compound & space group & case & theory & calculated smallest direct gap [eV] \\
\hline
Sc3AlN4 & Pmmn, No. 59 & - & vdW-DF-C09 & 0.248 \\
Ac2SiBr2 & P-3m1, No. 164 & nanosheet, 1L & HSE06+D3(BJ) & 0.952 \\